[PW6B95-D3(BJ)//ωB97X-D3(BJ)] gas-phase reaction between Hf(CH₃O)₄ and NH₂ yielding Hf(CH₃O)₃(HCHO) and NH₃ by abstraction (remark: the same calculation in ωB97M-V missed its lab check on activation energies): enthalpy barrier at 298 K with respect to the free reactants on the doublet potential energy surface = -24.1 kJ/mol
[PW6B95-D3(BJ)//ωB97X-D3(BJ)] product complex of the gas-phase abstraction Cu(P(CH3)3)(acac) + O → Cu(P(CH2)(CH3)2)(acac) + OH, triplet; acac: acetylacetonate (remark: not checked against measurements): enthalpy relative to the separated reactants at 298 K = -200.1 kJ/mol
[r²SCAN on HSE06 geometries] α-aluminum oxide, interstitial Pt (Ptᵢ), charge +1, spin 1/2, about C1 symmetry, nucleus: O with 3 Al at 1.84 to 2.06 Å and 1 Pt at 2.05 Å, 2.05 Å from the atom with the most spin: nuclear quadrupole coupling constant of ¹⁷O = -3.35 MHz, N↑ − N↓ in the atom's Voronoi cell = 0.098 electrons
[ωB97M-V/SMD//B3LYP-D4] INT2 structure on the aqueous-phase pathway for Si–Ge scission of SiF₃-Ge(GeH₃)₃ (a molecular model of SiGe) by the HF₂⁻ anion, 3 further explicit waters, etchant at 1 mol/L, associative path; at this point: adduct: Si–Ge(leaving group) Wiberg bond index = 0.70, IAO partial charge of the central Si = 1.79 e, IAO charge on the leaving Ge = -0.23 e
[DFT-r2SCAN] zinc blende AlN with Mg on 4.17% of the cation sites and Ge on 4.17% of the cation sites, stress-free, one quasi-random Al44Mg2Ge2N48 cell (remark: not checked against measurements): E − E_wz = 56.2 meV per formula unit
[DFT-r2SCAN] zinc-blende ZnSe (space group F-43m), interstitial H, charge -1: mean Bader charge on 3 Zn atoms at 4.7 Å from the defect centre = 0.80 e
[RPBE//rev-vdW-DF2] the reaction CHCCHO* + O* → CHCCO* + OH* on Rh(100): activation energy E_a (reference: reactants adsorbed separately) = 0.83 eV
[PBEsol ΔSCF on HSE06 geometries] fully strained Si₀.₅Ge₀.₅ epilayer on (001)-oriented silicon, Si atom (bonded to 2 Si at 2.35 to 2.59 Å and 2 Ge at 2.38 to 2.49 Å; 2.1 Å from the defect's centre; 3.5 Å into the Si0.5Ge0.5 from the interface) at a Ge vacancy (charge -2; 2.1 Å into the Si0.5Ge0.5 from the interface) in a stack (remark: atoms' shifts narrowly missed their lab check; one small model of the interface; the frozen core made Si's shifts 12% too large in test molecules): Si 2p core-level shift relative to the mean binding energy inside defect-free Si₀.₅Ge₀.₅ = -0.56 eV, initial-state component of the Si 2p binding-energy shift, referenced to the average peak position inside the pristine Si₀.₅Ge₀.₅ = -0.36 eV, Si 2p core-level shift due to final-state screening, measured from the interior average of the Si₀.₅Ge₀.₅ with the defect absent = -0.20 eV